DFT results

We ran MACE-MPA-0 (machine-learned potential) on NiCuAl3 in P3m1 and found that its bulk modulus is 130 GPa. We ran PBEsol on YAuSi in P-62m and found that its bulk modulus is 115 GPa.